- a-InGaZnO (In:Ga:Zn = 2:1:2), O atom (bonded to 2 In and 1 Zn; 3.93 Å from the defect) at interstitial H (charge -1; as H on metal; nearest metals Zn at 1.5 Å, Zn at 1.9 Å, Zn at 2.3 Å, In at 2.7 Å and Zn at 3.3 Å): LAK on r2SCAN geometries (remark: such values missed their lab check; a learned potential made the glass; usually not the lowest form at this charge; includes a lasting rearrangement of the glass; the sign means little, as η is near 1) nuclear quadrupole coupling constant C_Q of ¹⁷O 4.19 MHz